Calculated properties

According to DFT (r2SCAN), MoPtNiAl$_{3}$ (space group Amm2, orthorhombic) (same cell size and shape as CoPtNiAl$_{3}$) has an average DOS within approximately ±0.2 eV of the Fermi level of 0.572 states/eV per atom.